Simulation summary

formula & case & functional & electron affinity [eV] \\
\hline
YTlGeBr6 & (11-20) film, about 14 Å thick (on the ordered crystal's own axes), with I for the outermost Br & r²SCAN & 3.17 \\